Relaxed structures from a DFT study of an In vacancy near the interface of HfO2 on In-terminated InAs(001)

They can include metastable forms and reference structures, such as a clean host or a free molecule. Learned potentials proposed many of the starting structures, and made any amorphous part.

A periodic cell (As40H2Hf42In47O95, charge +1), relaxed in r2SCAN:
226
Lattice="12.2171 0 0 0 12.2171 0 -0.5656 0.4822 28.2393" pbc="T T T"
In 5.913 9.556 0.091
In 11.915 3.076 0.32
In 8.666 6.794 0.446
In 9.247 11.947 0.401
In 2.93 6.441 0.657
As 2.699 12.151 0.831
As 7.308 4.849 1.619
As 10.689 7.946 1.584
As 10.453 1.581 1.807
As 1.443 4.553 1.76
As 7.213 11.098 1.798
As 4.528 8.069 1.859
As 1.287 10.511 1.96
In 3.328 2.829 3.047
In 5.528 0.671 3.205
In 8.863 3.248 3.197
In 12.056 6.222 3.177
In 8.956 9.416 3.165
In 12.091 0.092 3.34
In 5.92 6.338 3.318
In 2.946 9.299 3.554
As 1.441 1.724 4.698
As 4.345 4.74 4.72
As 10.463 4.752 4.702
As 7.4 1.737 4.792
As 1.314 7.697 4.842
As 7.511 7.86 4.765
As 10.46 10.854 4.807
As 4.467 10.999 4.841
In 12.061 3.225 6.22
In 8.941 0.187 6.324
In 5.91 3.313 6.315
In 8.989 6.293 6.301
In 12.014 9.302 6.32
In 5.983 9.39 6.32
In 2.836 0.197 6.354
In 2.856 6.203 6.363
As 10.54 1.703 7.794
As 4.41 7.816 7.805
As 1.354 10.817 7.846
As 4.365 1.761 7.856
As 1.282 4.739 7.893
As 7.433 4.819 7.856
As 10.501 7.787 7.87
As 7.484 10.864 7.922
In 9.013 3.267 9.293
In 12.016 12.332 9.34
In 5.867 0.19 9.355
In 2.837 3.245 9.427
In 5.893 6.327 9.412
In 2.896 9.301 9.399
In 12.018 6.313 9.459
In 9 9.278 9.457
As 7.466 1.739 10.772
As 1.272 1.674 10.882
As 10.42 4.805 10.941
As 4.429 10.82 10.93
As 4.314 4.851 10.964
As 1.349 7.843 11.012
As 7.419 7.79 11.017
As 10.645 10.725 10.951
In 8.95 12.287 12.166
In 5.988 3.317 12.292
In 11.929 3.203 12.373
In 2.827 12.354 12.352
In 2.796 6.337 12.624
In 8.927 6.283 12.596
In 5.952 9.353 12.583
In -0.014 9.362 12.737
As 4.492 1.682 13.661
As 10.227 1.698 13.739
As 7.712 10.828 13.922
As 1.243 4.597 14.02
As 7.334 4.694 14.128
As 10.58 7.672 14.169
As 4.291 7.961 14.178
As 1.519 11.065 14.233
In 5.984 12.362 15.131
In 3.086 3.166 15.244
In 11.829 0.436 15.314
In 8.526 2.737 15.507
In 11.524 5.55 15.525
In 5.579 6.094 15.494
In 9.391 9.48 15.671
In 3.228 9.722 15.96
O 3.912 4.902 16.104
O 11.066 10.813 16.061
O 10.08 4.143 16.154
O 5.144 10.818 16.254
O 6.671 1.699 16.465
O 2.755 1.732 16.657
O -0.135 2.005 16.812
H 8.239 9.329 16.946
O 9.419 1.708 17.203
O 1.569 9.271 17.332
O 10.91 8.353 17.609
O 11.795 5.363 17.72
O 5.61 6.353 17.662
O 8.435 6.535 17.659
Hf -0.275 10.113 17.748
Hf 10.716 3.228 17.846
O 4.116 9.053 17.855
Hf 1.462 1.699 18.054
Hf 3.869 5.31 18.105
Hf 5.662 10.369 18.207
Hf 5.83 1.815 18.292
O 0.797 11.951 18.32
O 4.711 3.384 18.369
Hf 10.241 6.717 18.508
O 7.516 11.409 18.545
O 4.887 12.289 18.536
O 2.288 3.934 18.601
O 10.108 10.898 18.642
O 2.289 6.555 18.741
Hf 9.07 0.505 18.808
Hf 7.082 6.817 18.991
O 6.909 8.889 18.994
Hf 2.561 8.687 19.113
O 0.112 3.095 19.243
O 9.743 4.596 19.176
O 7.545 2.034 19.283
Hf 0.77 5.168 19.474
O 2.586 1.318 19.73
O 10.021 2.124 19.67
O 0.467 9.61 19.692
Hf 8.622 9.969 19.733
O 2.892 10.598 19.804
O 9.001 7.764 19.883
O 11.749 6.864 19.987
O 7.225 5.085 20.098
O 4.361 5.158 20.096
Hf 3.492 3.239 20.264
Hf 8.468 3.503 20.335
O 4.294 7.947 20.279
O 5.328 10.448 20.287
Hf 1.21 11.519 20.421
O 5.049 1.892 20.462
Hf 4.223 12.126 20.499
O 11.714 12.536 20.593
O 8.966 11.849 20.764
Hf 11.533 2.384 21.135
O 2.149 4.91 21.051
O 1.804 7.84 21.195
Hf -0.086 8.411 21.277
O 10.187 9.528 21.252
O -0.287 4.564 21.429
Hf 3.444 6.524 21.488
O 6.831 7.312 21.498
Hf 5.58 8.924 21.578
O 7.635 9.767 21.748
O 1.189 2.524 21.942
O 2.624 12.197 21.873
O 5.799 12.328 21.934
O 6.962 3.287 22.038
O 9.721 3.258 22.013
Hf 8.839 7.951 22.017
O 8.838 5.843 22.09
Hf 10.533 11.514 22.084
O 0.373 10.457 22.157
O 3.722 2.9 22.321
Hf 6.853 5.304 22.287
Hf 5.505 1.953 22.605
O 4.95 5.565 22.579
O 10.817 7.406 22.637
O 11.122 1.168 22.714
Hf 10.547 5.109 22.822
Hf 1.408 4.478 22.928
O 4.23 8.027 22.896
Hf 7.133 11.407 23.203
Hf 2.322 1.457 23.31
O 5.551 10.116 23.342
O 2.726 5.883 23.446
O 9.01 12.247 23.463
O 0.095 5.661 23.915
Hf 9.808 1.95 24.003
O 8.587 8.06 23.994
O 10.797 10.581 24.013
O 4.1 0.997 24.122
O 6.699 1.095 24.102
O 11.113 3.509 24.16
Hf 0.693 10.563 24.299
O 0.921 12.601 24.308
O 1.939 3.231 24.382
O 6.794 5.387 24.351
Hf 4.586 6.151 24.502
O 0.351 8.538 24.559
O 9.819 5.724 24.681
Hf 4.254 9.246 24.674
O 2.703 10.539 24.724
Hf 10.559 7.817 24.783
O 8.377 3.054 24.889
O 7.729 10.541 25.027
O 5.786 7.83 25.146
O 3.263 7.595 25.415
O 10.627 0.955 25.535
Hf 9.616 11.221 25.645
O 4.167 4.656 25.761
Hf 11.573 4.786 25.751
Hf 8.213 4.901 25.827
Hf 7.527 8.584 25.769
Hf 1.312 7.295 25.871
Hf 6.934 1.862 25.963
Hf 3.836 12.253 26.045
O 9.736 9.135 26.058
O 2.352 1.455 26.212
O 11.497 6.817 26.231
O 0.1 11.011 26.249
Hf 0.33 0.921 26.269
O 4.881 10.405 26.275
Hf 2.448 3.553 26.406
O 1.376 5.321 26.356
O 8.217 0.572 26.601
O 8.119 6.755 26.62
O 5.273 1.136 26.716
O 0.227 3.058 26.707
O 6.818 3.747 26.862
O 10.018 4.403 27.008
O 1.246 8.241 27.577
O 7.032 8.895 27.723
O 10.047 11.212 27.662
In 5.082 4.568 27.88
O 3.039 11.664 27.887
H 3.893 6.176 27.99
O 3.377 3.454 28.121
In -0.488 9.899 28.07
O 0.62 0.872 28.229

A periodic cell (As40H2Hf42In47O95, charge +1), relaxed in r2SCAN:
226
Lattice="12.2171 0 0 0 12.2171 0 -0.5656 0.4822 28.2393" pbc="T T T"
In 5.897 9.564 0.072
In 11.886 3.116 0.31
In 8.643 6.824 0.44
In 9.217 11.935 0.408
In 2.7 6.584 0.812
As 2.687 12.155 0.82
As 7.24 4.898 1.607
As 10.624 7.981 1.633
As 10.427 1.594 1.788
As 1.332 4.586 1.839
As 7.172 11.103 1.804
As 4.499 8.083 1.869
As 1.26 10.552 1.994
In 3.276 2.859 3.061
In 5.477 0.679 3.213
In 8.818 3.239 3.177
In 11.941 6.249 3.238
In 8.903 9.425 3.192
In 5.847 6.354 3.348
In 12.057 0.121 3.354
In 2.916 9.325 3.575
As 1.398 1.75 4.719
As 4.296 4.747 4.745
As 10.375 4.746 4.734
As 7.356 1.745 4.79
As 7.458 7.866 4.783
As 10.421 10.874 4.815
As 1.273 7.714 4.851
As 4.435 11.017 4.865
In 12.012 3.241 6.236
In 8.905 0.202 6.329
In 5.877 3.321 6.325
In 8.929 6.303 6.329
In 11.979 9.322 6.327
In 5.943 9.401 6.34
In 2.796 0.216 6.367
In 2.807 6.222 6.379
As 10.503 1.71 7.807
As 4.373 7.824 7.817
As 4.336 1.771 7.866
As 1.243 4.749 7.904
As 7.389 4.822 7.88
As 10.469 7.796 7.872
As 1.322 10.828 7.856
As 7.456 10.874 7.93
In 8.986 3.276 9.306
In 11.988 12.342 9.349
In 5.841 0.2 9.362
In 2.809 3.258 9.433
In 5.857 6.338 9.427
In 2.866 9.313 9.409
In 11.987 6.328 9.467
In 8.976 9.289 9.461
As 7.444 1.743 10.78
As 1.252 1.681 10.886
As 10.4 4.813 10.948
As 4.409 10.826 10.935
As 4.289 4.856 10.975
As 1.327 7.849 11.019
As 7.4 7.797 11.019
As 10.626 10.728 10.956
In 8.932 12.29 12.168
In 5.974 3.327 12.297
In 11.915 3.211 12.377
In 2.812 12.364 12.354
In 2.777 6.344 12.631
In 8.91 6.293 12.599
In 5.94 9.363 12.585
In -0.027 9.371 12.743
As 4.482 1.687 13.661
As 10.221 1.695 13.736
As 7.707 10.826 13.925
As 1.237 4.599 14.023
As 7.332 4.696 14.129
As 10.572 7.673 14.169
As 4.286 7.962 14.175
As 1.516 11.067 14.233
In 5.982 12.368 15.123
In 3.086 3.173 15.247
In 11.828 0.436 15.309
In 8.53 2.735 15.506
In 11.522 5.553 15.524
In 5.583 6.099 15.491
In 9.398 9.479 15.678
In 3.239 9.723 15.957
O 3.914 4.91 16.101
O 11.076 10.808 16.057
O 10.085 4.139 16.15
O 5.15 10.82 16.247
O 6.684 1.703 16.454
O 2.773 1.731 16.655
O -0.12 2 16.801
H 8.245 9.335 16.952
O 9.435 1.7 17.196
O 1.588 9.266 17.326
O 10.926 8.35 17.606
O 11.808 5.358 17.714
O 5.629 6.35 17.658
O 8.454 6.533 17.655
Hf -0.257 10.111 17.742
Hf 10.731 3.221 17.839
O 4.138 9.049 17.846
Hf 1.476 1.687 18.048
Hf 3.886 5.312 18.103
Hf 5.683 10.366 18.197
Hf 5.847 1.816 18.283
O 0.818 11.943 18.31
O 4.729 3.385 18.359
Hf 10.258 6.715 18.507
O 7.536 11.405 18.539
O 4.909 12.288 18.524
O 2.307 3.934 18.598
O 10.128 10.897 18.633
O 2.308 6.553 18.733
Hf 9.089 0.501 18.803
Hf 7.101 6.814 18.989
O 6.928 8.886 18.991
Hf 2.585 8.681 19.106
O 0.133 3.08 19.229
O 9.758 4.59 19.169
O 7.563 2.033 19.274
Hf 0.786 5.158 19.467
O 2.602 1.311 19.725
O 10.04 2.119 19.662
O 0.49 9.612 19.685
Hf 8.645 9.962 19.723
O 2.916 10.595 19.795
O 9.022 7.761 19.879
O 11.77 6.86 19.984
O 7.246 5.085 20.099
O 4.382 5.152 20.096
Hf 3.511 3.237 20.254
Hf 8.484 3.501 20.327
O 4.327 7.935 20.262
O 5.351 10.446 20.274
O 5.069 1.891 20.448
Hf 1.236 11.514 20.42
Hf 4.248 12.123 20.487
O 11.737 12.525 20.58
O 8.989 11.844 20.76
O 2.165 4.913 21.044
Hf 11.555 2.374 21.124
O 1.836 7.843 21.178
O 10.217 9.527 21.23
Hf -0.055 8.41 21.264
O -0.273 4.545 21.395
Hf 3.47 6.52 21.481
O 6.864 7.314 21.501
Hf 5.605 8.918 21.562
O 7.666 9.765 21.737
O 1.21 2.524 21.942
O 2.656 12.193 21.869
O 5.827 12.328 21.915
O 9.738 3.245 22.003
O 6.981 3.291 22.035
Hf 8.875 7.956 22.019
O 8.871 5.853 22.081
Hf 10.56 11.5 22.076
O 0.403 10.454 22.164
O 3.748 2.9 22.308
Hf 6.884 5.311 22.297
Hf 5.531 1.952 22.589
O 4.987 5.592 22.586
O 10.861 7.432 22.641
O 11.157 1.154 22.704
Hf 10.576 5.1 22.799
Hf 1.439 4.474 22.925
O 4.248 8.044 22.875
Hf 7.167 11.397 23.178
Hf 2.349 1.454 23.294
O 5.575 10.126 23.317
O 2.768 5.863 23.432
O 9.048 12.231 23.456
O 0.098 5.644 23.855
Hf 9.827 1.945 23.976
O 8.63 8.059 23.995
O 10.813 10.527 23.998
O 4.123 1.015 24.129
O 6.73 1.079 24.077
O 11.136 3.496 24.14
Hf 0.707 10.562 24.325
O 0.96 12.622 24.323
O 2.002 3.236 24.388
O 6.826 5.395 24.355
Hf 4.584 6.195 24.504
Hf 4.258 9.289 24.648
O 9.852 5.733 24.668
O 0.432 8.553 24.677
O 2.723 10.596 24.734
Hf 10.631 7.844 24.784
O 8.398 3.049 24.863
O 7.761 10.53 25.005
O 5.783 7.857 25.138
O 3.226 7.665 25.338
O 10.63 0.965 25.528
Hf 9.652 11.212 25.644
Hf 11.595 4.795 25.712
Hf 7.551 8.58 25.749
Hf 8.261 4.908 25.807
Hf 6.979 1.836 25.931
O 4.218 4.747 25.86
Hf 1.362 7.342 26.102
O 9.76 9.126 26.069
Hf 3.848 12.293 26.052
O 11.536 6.812 26.233
O 0.046 11.056 26.23
Hf 0.336 0.952 26.257
O 2.374 1.497 26.269
O 1.348 5.304 26.256
O 4.893 10.446 26.262
Hf 2.445 3.594 26.415
O 8.226 0.533 26.593
O 8.11 6.746 26.626
O 5.281 1.209 26.713
O 0.235 3.076 26.719
O 6.915 3.695 26.869
O 10.033 4.416 26.989
H 2.906 6.627 27.505
O 1.004 8.436 27.717
O 7.021 8.912 27.698
O 10.022 11.203 27.677
In 5.195 4.386 27.867
O 3.045 11.66 27.89
In -0.52 9.942 28.109
O 0.605 0.853 28.217
O 3.355 3.594 28.169

A periodic cell (As40H2Hf42In47O95, charge +1), relaxed in r2SCAN:
226
Lattice="12.2171 0 0 0 12.2171 0 -0.5656 0.4822 28.2393" pbc="T T T"
In 5.963 9.654 0.037
In 5.829 2.977 0.154
In 11.828 2.808 0.253
In 9.826 12.19 0.313
In 8.565 6.761 0.447
In 2.755 6.573 0.775
As 2.981 11.86 1.014
As 10.625 7.883 1.63
As 7.592 11.103 1.61
As 1.195 4.655 1.671
As 7.193 4.849 1.686
As 4.577 8.103 1.782
As 4.5 1.404 1.957
As 10.2 1.909 2.051
In 2.915 3.228 3.102
In 8.979 9.434 3.092
In 3.12 9.872 3.075
In 12.049 6.31 3.247
In 8.724 3.577 3.438
In 5.866 6.418 3.36
In 6.175 0.138 3.484
In 11.684 0.614 3.736
As 1.449 8.065 4.524
As 4.316 4.801 4.76
As 7.543 7.9 4.771
As 10.441 10.854 4.844
As 1.455 1.808 4.859
As 10.514 4.885 4.867
As 7.465 1.85 4.984
As 4.557 10.94 5.003
In 2.818 6.459 6.197
In -0.095 9.349 6.267
In 2.923 0.219 6.418
In 8.982 0.236 6.443
In 5.827 3.343 6.404
In 12.07 3.339 6.382
In 8.991 6.399 6.392
In 6.029 9.323 6.426
As 10.578 1.75 7.89
As 1.348 4.939 7.864
As 7.417 4.867 7.876
As 4.4 7.816 7.856
As 10.562 7.899 7.872
As 1.385 10.858 7.867
As 4.344 1.811 7.952
As 7.503 10.886 7.979
In 8.996 3.317 9.323
In 5.88 0.216 9.403
In 2.816 3.369 9.44
In 2.909 9.333 9.43
In -0.156 12.36 9.393
In 5.885 6.337 9.461
In 12.02 6.39 9.477
In 9.051 9.333 9.497
As 7.472 1.772 10.798
As 1.293 1.747 10.89
As 10.429 4.853 10.939
As 4.316 4.884 11.017
As 7.436 7.828 11.014
As 1.359 7.881 11.043
As 4.436 10.846 10.958
As 10.678 10.767 10.996
In 8.947 12.306 12.186
In 5.988 3.336 12.321
In 11.918 3.236 12.381
In 2.831 12.398 12.359
In 8.921 6.307 12.601
In 5.973 9.377 12.602
In 2.79 6.367 12.661
In 0 9.385 12.775
As 4.51 1.686 13.675
As 10.225 1.721 13.737
As 7.744 10.823 13.941
As 1.247 4.605 14.029
As 7.341 4.714 14.136
As 10.59 7.667 14.167
As 4.309 7.974 14.184
As 1.527 11.095 14.235
In 6 12.348 15.128
In 3.085 3.158 15.246
In 11.809 0.429 15.306
In 8.507 2.73 15.505
In 11.514 5.536 15.52
In 5.581 6.099 15.508
In 9.415 9.419 15.729
In 3.229 9.726 15.952
O 11.07 10.791 16.038
O 10.066 4.13 16.14
O 3.913 4.897 16.087
O 5.147 10.809 16.241
O 6.669 1.695 16.455
O 2.734 1.702 16.628
O -0.147 1.985 16.793
H 8.173 9.3 16.918
O 9.41 1.681 17.181
O 1.565 9.239 17.306
O 10.876 8.339 17.573
O 11.778 5.341 17.7
O 5.604 6.324 17.667
O 8.419 6.513 17.656
Hf -0.267 10.102 17.73
Hf 10.701 3.204 17.829
O 4.12 9.032 17.825
Hf 1.451 1.67 18.033
Hf 3.862 5.272 18.098
Hf 5.663 10.346 18.196
Hf 5.821 1.792 18.284
O 4.689 3.346 18.34
O 0.788 11.918 18.285
Hf 10.229 6.696 18.495
O 7.512 11.38 18.523
O 4.885 12.266 18.52
O 2.272 3.897 18.575
O 10.098 10.866 18.608
O 2.283 6.519 18.714
Hf 9.065 0.473 18.788
Hf 7.071 6.788 19.002
O 6.901 8.863 19.002
Hf 2.566 8.653 19.086
O 0.099 3.062 19.212
O 9.725 4.568 19.16
O 7.536 2.004 19.274
Hf 0.757 5.137 19.45
O 10.01 2.097 19.643
O 2.576 1.269 19.706
O 0.456 9.587 19.666
Hf 8.621 9.94 19.721
O 2.888 10.566 19.771
O 9.001 7.735 19.875
O 11.748 6.839 19.959
O 4.341 5.102 20.085
O 7.208 5.052 20.098
O 4.314 7.894 20.221
Hf 3.457 3.199 20.262
Hf 8.447 3.478 20.32
O 5.326 10.431 20.27
Hf 1.21 11.478 20.413
O 5.031 1.873 20.454
Hf 4.216 12.103 20.483
O 11.711 12.492 20.555
O 8.969 11.816 20.736
O 2.121 4.878 21.021
Hf 11.522 2.341 21.097
O 1.816 7.829 21.13
O 10.194 9.497 21.225
Hf -0.075 8.392 21.253
O -0.312 4.51 21.395
Hf 3.431 6.493 21.451
O 6.848 7.285 21.504
Hf 5.574 8.882 21.538
O 7.645 9.738 21.733
O 1.191 2.482 21.87
O 2.623 12.146 21.858
O 5.771 12.318 21.931
O 9.696 3.202 21.992
Hf 8.847 7.926 22.01
O 6.936 3.254 22.052
O 8.84 5.817 22.071
Hf 10.543 11.471 22.064
O 0.381 10.421 22.154
O 3.696 2.871 22.315
Hf 6.86 5.275 22.325
Hf 5.474 1.942 22.614
O 4.961 5.586 22.553
O 10.84 7.376 22.601
O 11.133 1.124 22.68
Hf 10.53 5.04 22.797
O 4.194 8.048 22.828
Hf 1.391 4.434 22.908
Hf 7.114 11.367 23.171
Hf 2.248 1.398 23.283
O 5.546 10.089 23.29
O 2.696 5.857 23.36
O 8.99 12.213 23.425
O 0.042 5.615 23.857
Hf 9.809 1.907 23.958
O 8.654 8.02 24
O 10.806 10.557 23.987
O 6.638 1.01 24.119
O 11.101 3.452 24.128
O 4.019 1.008 24.185
O 1.853 3.135 24.346
O 6.828 5.341 24.361
Hf 0.682 10.56 24.372
O 0.918 12.592 24.379
Hf 4.505 6.107 24.473
Hf 4.242 9.26 24.63
O 9.814 5.656 24.68
Hf 10.647 7.685 24.727
O 0.392 8.513 24.677
O 2.696 10.553 24.778
O 8.345 2.99 24.861
O 7.759 10.45 24.984
O 5.757 7.818 25.119
O 3.202 7.624 25.298
O 10.628 0.868 25.444
O 4.097 4.51 25.47
Hf 9.594 11.185 25.581
Hf 11.594 4.715 25.724
Hf 7.505 8.485 25.726
Hf 6.989 1.798 25.946
Hf 8.214 4.828 25.859
O 9.895 9.04 26.036
Hf 1.363 7.29 26.081
Hf 3.852 12.305 26.067
O 1.365 5.271 26.185
O 4.95 10.484 26.176
Hf 2.486 3.577 26.334
O 11.524 6.738 26.262
O 0.07 10.995 26.317
Hf 0.223 0.884 26.448
O 2.296 1.349 26.506
O 8.281 0.549 26.62
O 8.122 6.694 26.632
O 0.288 3.052 26.681
O 5.216 1.343 26.758
O 6.903 3.608 26.972
O 10.01 4.267 26.96
H 2.863 6.677 27.424
O 9.888 10.978 27.6
O 0.953 8.409 27.703
O 7.02 8.857 27.664
In 11.311 9.434 27.706
O 3.323 3.945 28.038
O 11.379 1.122 28.128
O 3.527 11.559 28.088

A periodic cell (As40H2Hf42In47O95, charge +1), relaxed in r2SCAN:
226
Lattice="12.2171 0 0 0 12.2171 0 -0.5656 0.4822 28.2393" pbc="T T T"
In 6.006 3.249 0.066
O 4.629 11.331 0.15
O 1.135 12.204 0.246
In 11.848 3.064 0.337
In 8.633 6.893 0.395
In 9.235 11.924 0.383
In 2.732 6.568 0.749
As 0.849 10.922 1.468
As 7.236 5.067 1.593
As 10.652 7.896 1.637
As 7.445 10.691 1.742
As 10.224 1.712 1.779
As 1.25 4.671 1.777
As 4.418 8.165 1.821
In 5.173 11.916 2.127
As 5.38 2.188 2.605
In 2.661 9.673 3.148
In 8.735 3.511 3.166
In 11.862 0.237 3.274
In 2.952 3.287 3.32
In 11.928 6.254 3.267
In 5.787 6.471 3.312
In 9.049 9.293 3.268
As 7.034 1.974 4.495
As 4.353 11.043 4.625
As 1.27 1.766 4.712
As 1.184 7.984 4.653
As 10.36 4.808 4.79
As 4.206 5.026 4.849
As 7.43 7.877 4.805
As 10.361 10.955 4.826
In 8.663 0.217 6.194
In 2.81 0.258 6.232
In 5.793 9.436 6.194
In 11.945 3.279 6.273
In 5.754 3.45 6.302
In 2.647 6.523 6.332
In 11.932 9.424 6.329
In 8.879 6.342 6.368
As 10.326 1.727 7.7
As 4.264 1.829 7.808
As 1.186 4.878 7.841
As 4.302 7.937 7.823
As 1.32 10.922 7.805
As 7.286 10.904 7.845
As 7.323 4.856 7.884
As 10.428 7.871 7.858
In 11.896 0.177 9.264
In 5.759 0.263 9.335
In 8.916 3.299 9.302
In 2.739 3.343 9.367
In 5.78 6.394 9.406
In 2.809 9.41 9.424
In 8.894 9.362 9.404
In 11.922 6.381 9.466
As 1.178 1.74 10.81
As 7.388 1.759 10.774
As 10.347 4.838 10.931
As 10.571 10.772 10.903
As 4.367 10.892 10.946
As 4.241 4.883 10.955
As 7.348 7.847 10.985
As 1.288 7.888 11.004
In 8.885 12.309 12.168
In 2.737 0.21 12.328
In 5.93 3.354 12.295
In 11.867 3.235 12.366
In 8.857 6.324 12.581
In 2.737 6.373 12.624
In 5.909 9.403 12.587
In -0.072 9.402 12.723
As 4.45 1.696 13.652
As 10.203 1.693 13.738
As 7.698 10.829 13.941
As 1.219 4.599 14.011
As 7.318 4.696 14.124
As 10.556 7.663 14.151
As 4.274 7.964 14.171
As 1.493 11.081 14.213
In 5.958 12.374 15.129
In 11.811 0.425 15.318
In 3.065 3.169 15.257
In 8.527 2.723 15.527
In 11.51 5.531 15.532
In 5.569 6.092 15.496
In 9.421 9.447 15.709
In 3.247 9.716 15.967
O 3.908 4.895 16.108
O 11.088 10.786 16.073
O 10.085 4.112 16.172
O 5.141 10.824 16.261
O 6.692 1.694 16.46
O 2.768 1.705 16.645
O -0.107 1.964 16.817
H 8.233 9.306 16.951
O 9.449 1.67 17.206
O 1.615 9.237 17.324
O 10.945 8.314 17.598
O 11.834 5.308 17.722
O 5.651 6.306 17.661
O 8.482 6.485 17.663
O 4.164 9.026 17.847
Hf -0.229 10.08 17.756
Hf 10.753 3.188 17.86
Hf 1.496 1.646 18.062
Hf 3.908 5.265 18.12
Hf 5.702 10.345 18.213
Hf 5.882 1.788 18.311
O 0.847 11.901 18.321
O 4.742 3.336 18.366
Hf 10.29 6.673 18.513
O 7.563 11.366 18.535
O 4.937 12.267 18.549
O 2.331 3.887 18.614
O 10.153 10.857 18.648
Hf 9.119 0.464 18.815
O 2.333 6.506 18.751
Hf 7.128 6.759 18.998
O 6.936 8.842 19.017
Hf 2.622 8.641 19.117
O 0.163 3.031 19.247
O 9.798 4.556 19.194
O 7.599 1.997 19.3
Hf 0.817 5.109 19.494
O 2.63 1.273 19.74
O 10.074 2.081 19.672
O 0.528 9.562 19.686
Hf 8.66 9.918 19.731
O 2.943 10.558 19.816
O 9.044 7.717 19.873
O 11.797 6.816 19.988
O 7.28 5.031 20.105
O 4.412 5.098 20.103
O 4.361 7.88 20.241
Hf 3.525 3.19 20.286
O 5.386 10.428 20.288
Hf 8.536 3.457 20.36
Hf 1.261 11.469 20.448
O 5.102 1.868 20.483
Hf 4.27 12.095 20.519
O 11.751 12.481 20.567
O 8.993 11.803 20.771
O 2.206 4.828 21.068
Hf 11.614 2.307 21.15
O 1.873 7.79 21.175
O 10.249 9.466 21.218
Hf -0.013 8.365 21.275
O -0.206 4.486 21.41
Hf 3.505 6.464 21.487
O 6.92 7.258 21.512
Hf 5.653 8.86 21.539
O 7.716 9.716 21.738
O 2.687 12.154 21.899
O 1.248 2.429 21.999
O 9.813 3.176 22.024
Hf 8.935 7.897 22.009
O 5.812 12.305 21.978
O 7.029 3.241 22.061
O 8.933 5.785 22.069
O 0.388 10.427 22.145
Hf 10.571 11.447 22.069
Hf 6.934 5.268 22.317
O 3.761 2.828 22.369
Hf 5.562 1.945 22.628
O 5.03 5.51 22.582
O 10.914 7.357 22.638
O 11.248 1.057 22.743
Hf 10.643 5.042 22.804
O 4.306 7.968 22.831
Hf 1.493 4.362 22.969
Hf 7.191 11.362 23.183
O 5.645 10.048 23.295
Hf 2.401 1.341 23.403
O 2.798 5.795 23.422
O 9.065 12.235 23.477
O 0.17 5.58 23.889
Hf 9.973 1.871 24.041
O 8.714 8.014 23.994
O 10.789 10.486 23.963
O 6.729 1.051 24.124
O 11.255 3.426 24.13
O 2.604 10.226 24.309
Hf 0.668 10.504 24.33
O 4.137 1.009 24.355
O 6.903 5.341 24.364
O 1.969 3.104 24.471
Hf 4.602 6.094 24.509
O 1.08 12.538 24.53
Hf 4.245 9.244 24.571
O 9.923 5.642 24.662
O 0.403 8.468 24.683
Hf 10.679 7.719 24.805
O 8.52 3.034 24.871
O 7.81 10.47 24.992
O 5.814 7.789 25.101
O 3.281 7.578 25.335
O 10.738 0.879 25.592
Hf 9.682 11.185 25.624
O 4.204 4.563 25.674
Hf 11.673 4.671 25.736
Hf 7.545 8.507 25.66
Hf 8.331 4.917 25.838
Hf 7.118 1.916 25.89
Hf 1.407 7.245 26.048
O 9.947 9.092 26.113
O 4.759 10.52 26.145
O 1.399 5.194 26.299
O 11.587 6.688 26.256
O 0.069 10.933 26.274
Hf 2.602 3.577 26.443
Hf 4.095 12.507 26.438
Hf 0.435 0.802 26.508
O 8.234 0.524 26.561
O 2.443 1.395 26.584
O 8.26 6.776 26.593
O 0.228 2.927 26.849
O 5.407 1.648 26.93
O 7.082 3.727 26.958
O 10.085 4.38 26.993
H 2.936 6.576 27.472
O 1.015 8.363 27.645
O 6.993 8.875 27.571
O 9.976 11.167 27.645
In 11.473 9.628 27.883
O 3.419 3.686 28.224
In 5.287 9.964 28.199
